bare anatase-phase TiO₂ (101) substrate, surface Ti atom (bonded to 5 O, and to N of the adsorbate; 0.3 Å below the adsorbate-free surface's top heavy atom) beside the adsorbed product of the step Ta(NMe2)5 → Ta(NMe2)4* + NMe2*, coverage 0.86 per nm² / r2SCAN ΔSCF on r2SCAN+rVV10 geometries (remark: its lab check passed, but had no case like this; the product may have lower forms; less sure for a transition metal in a compound) / initial-state contribution to the Ti 2p3/2 core-level shift relative to the substrate peak -0.58 eV